When the (110) face of intermetallic Sr₂CaAu (Pnma) (9.4 Å thin film) is calculated with r2SCAN, the mean distance to the closest neighbouring atom is 3.042 Å, the film thickness t from the outermost nuclear positions is 7.967 Å and the shortest interatomic distance is 2.919 Å.

When the (100) face of intermetallic Co₂Cu₅ (C2/m) (4.1 Å thin film) is calculated with PBEsol, the mean distance to the closest neighbouring atom is 2.373 Å, the film thickness t from the outermost nuclear positions is 3.185 Å and the shortest interatomic distance is 2.176 Å.